Simulation summary

Q: What does r2SCAN give for tetragonal Rh$_{2}$ScGe (space group P4/mmm)?
A: The average Sc Bader charge is 1.59 e, the average Rh Bader charge is -0.78 e and the average Ge Bader charge is -0.03 e.

Task: estimate the r2SCAN+rVV10 result for monoclinic BiAgLi$_{2}$Br$_{6}$ (space group C2).
Answer: average Li Bader charge 0.91 e, average Ag Bader charge 0.54 e, average Bi Bader charge 1.50 e and average Br Bader charge -0.64 e

Q: What does r2SCAN+U give for monoclinic Ge$_{3}$MoF$_{9}$ (space group Cc)?
A: The average Ge Bader charge is 1.54 e, the average Mo Bader charge is 2.19 e and the average F Bader charge is -0.76 e.

Q: What does r2SCAN give for tetragonal Pd$_{9}$FeSb$_{2}$ (space group P4/mmm)?
A: The average Fe Bader charge is 0.84 e, the average Pd Bader charge is -0.24 e and the average Sb Bader charge is 0.65 e.

Q: What does r2SCAN give for rhombohedral NbTaC$_{2}$ (space group R3m)?
A: The average Ta Bader charge is 2.03 e, the average Nb Bader charge is 1.60 e and the average C Bader charge is -1.81 e.

Q: What does r2SCAN give for orthorhombic Pd$_{2}$SrSi$_{2}$ (space group Fddd)?
A: The average Sr Bader charge is 1.43 e, the average Pd Bader charge is -0.92 e and the average Si Bader charge is 0.21 e.

Q: What does r2SCAN give for orthorhombic IrNi$_{6}$Mo$_{2}$ (space group Fmmm)?
A: The average Mo Bader charge is 0.74 e, the average Ni Bader charge is -0.13 e and the average Ir Bader charge is -0.74 e.

Q: What does r2SCAN give for tetragonal W$_{3}$P (space group I$\bar{4}$2m)?
A: The average W Bader charge is 0.43 e and the average P Bader charge is -1.30 e.

Task: estimate the r2SCAN+rVV10 result for monoclinic LuRbGeS$_{3}$ (space group P2$_{1}$/m).
Answer: average Rb Bader charge 0.83 e, average Lu Bader charge 1.97 e, average Ge Bader charge 0.75 e and average S Bader charge -1.18 e

Task: estimate the r2SCAN+rVV10 result for monoclinic Sc$_{2}$Na$_{3}$SbTe$_{6}$ (space group C2/m).
Answer: average Na Bader charge 0.85 e, average Sc Bader charge 1.72 e, average Sb Bader charge 0.76 e and average Te Bader charge -1.12 e

Q: What does r2SCAN give for ZnSnF4 (space group P1)?
A: The average Zn Bader charge is 1.53 e, the average Sn Bader charge is 1.60 e and the average F Bader charge is -0.78 e.

Q: What does r2SCAN give for HfZrZn2 (space group P4/mmm)?
A: The average Hf Bader charge is 1.08 e, the average Zr Bader charge is 1.08 e and the average Zn Bader charge is -1.08 e.

Q: What does r2SCAN+rVV10 give for orthorhombic C$_{4}$H$_{16}$Br$_{6}$N$_{2}$Sn (space group Pnnm)?
A: The average N Bader charge is -1.10 e, the average H Bader charge is 0.17 e, the average Sn Bader charge is 1.81 e, the average C Bader charge is 0.26 e and the average Br Bader charge is -0.57 e.

Task: estimate the r2SCAN+rVV10 result for trigonal InMgLiBr$_{6}$ (space group P$\bar{3}$1c).
Answer: average Li Bader charge 0.92 e, average Mg Bader charge 1.71 e, average In Bader charge 1.54 e and average Br Bader charge -0.70 e

Q: What does r2SCAN give for tetragonal PdCo$_{9}$V$_{2}$ (space group P4/mmm)?
A: The average V Bader charge is 1.06 e, the average Co Bader charge is -0.17 e and the average Pd Bader charge is -0.59 e.

Task: estimate the r2SCAN result for rhombohedral V$_{9}$Ta$_{4}$ (space group R$\bar{3}$m).
Answer: average Ta Bader charge 0.03 e and average V Bader charge -0.01 e

Task: estimate the r2SCAN result for orthorhombic Zn$_{3}$Pd$_{8}$P$_{2}$ (space group Cmmm).
Answer: average Pd Bader charge -0.17 e, average Zn Bader charge 0.42 e and average P Bader charge 0.03 e

Task: estimate the r2SCAN result for monoclinic CoLaC (space group P2$_{1}$/c).
Answer: average La Bader charge 1.32 e, average Co Bader charge -0.04 e and average C Bader charge -1.28 e

Q: What does r2SCAN+rVV10 give for monoclinic C$_{14}$H$_{8}$Cl$_{4}$K$_{2}$O$_{5}$ (space group C2/c)?
A: The average K Bader charge is 0.88 e, the average H Bader charge is 0.23 e, the average C Bader charge is 0.28 e, the average O Bader charge is -1.30 e and the average Cl Bader charge is -0.25 e.

Task: estimate the r2SCAN result for beta-lithium phosphate.
Answer: average Li Bader charge 0.90 e, average P Bader charge 3.87 e and average O Bader charge -1.64 e

Q: What does r2SCAN+U give for triclinic Co$_{3}$CuTl$_{2}$F$_{12}$ (space group P1)?
A: The average Tl Bader charge is 0.92 e, the average Cu Bader charge is 1.46 e, the average Co Bader charge is 1.85 e and the average F Bader charge is -0.74 e.

Task: estimate the r2SCAN result for orthorhombic NiSbTe (space group Pmn2$_{1}$).
Answer: average Ni Bader charge -0.08 e, average Sb Bader charge 0.28 e and average Te Bader charge -0.20 e

Q: What does r2SCAN give for tetragonal Be$_{3}$Au$_{4}$ (space group I4/mmm)?
A: The average Au Bader charge is -1.17 e and the average Be Bader charge is 1.56 e.

Q: What does r2SCAN+rVV10 give for U(C2O4)2·2H2O (space group C2/c)?
A: The average U Bader charge is 2.80 e, the average H Bader charge is 0.64 e, the average C Bader charge is 1.75 e and the average O Bader charge is -1.24 e.

Q: What does r2SCAN give for tetragonal Ir$_{2}$MgSi (space group P4/mmm)?
A: The average Mg Bader charge is 1.62 e, the average Ir Bader charge is -1.59 e and the average Si Bader charge is 1.57 e.

Task: estimate the r2SCAN+rVV10 result for monoclinic USc$_{2}$K$_{3}$Te$_{6}$ (space group C2/m).
Answer: average K Bader charge 0.79 e, average Sc Bader charge 1.72 e, average U Bader charge 1.72 e and average Te Bader charge -1.25 e

Q: What does r2SCAN give for KErMo2O8 (space group Pbcn)?
A: The average K Bader charge is 0.90 e, the average Er Bader charge is 2.29 e, the average Mo Bader charge is 2.75 e and the average O Bader charge is -1.09 e.

Q: What does r2SCAN+rVV10 give for tetragonal OsHg$_{2}$NaO$_{4}$ (space group I$\bar{4}$m2)?
A: The average Na Bader charge is 0.90 e, the average Hg Bader charge is 0.05 e, the average Os Bader charge is 2.60 e and the average O Bader charge is -0.90 e.

Q: What does r2SCAN give for monoclinic GaPd$_{3}$Sr$_{6}$ (space group P2$_{1}$/m)?
A: The average Sr Bader charge is 1.17 e, the average Pd Bader charge is -1.84 e and the average Ga Bader charge is -1.49 e.

Q: What does r2SCAN give for orthorhombic cuprous oxide (space group Cmcm)?
A: The average Cu Bader charge is 0.57 e and the average O Bader charge is -1.13 e.

Task: estimate the r2SCAN+rVV10 result for orthorhombic C$_{6}$H$_{10}$N$_{2}$O$_{4}$ (space group Ibam).
Answer: average C Bader charge 0.53 e, average H Bader charge 0.42 e, average O Bader charge -1.24 e and average N Bader charge -1.20 e

Task: estimate the r2SCAN result for tetragonal Zn$_{2}$Rh$_{4}$MgSi (space group P4/mmm).
Answer: average Mg Bader charge 1.60 e, average Rh Bader charge -0.80 e, average Zn Bader charge 0.42 e and average Si Bader charge 0.76 e